First-principles data

zinc cobaltite (ZnCo2O4) in I-4 | r2SCAN+U | formation enthalpy: -1.16 eV/atom
HfPtCu in Cmcm, compare: elements | GGA-PBEsol | PBEsol equilibrium volume: 16.14 Å³ per atom | E_form at the PBEsol level: -0.759 eV/atom
KCuMnF6 in C2/c | r²SCAN | computed minimum vertical gap between the valence and conduction bands: 0.93 eV
CsMn3O4 in P-62c | r2SCAN+U | ρ_calc: 4.12 g/cc | density of states at the Fermi level: 0.35 per eV per atom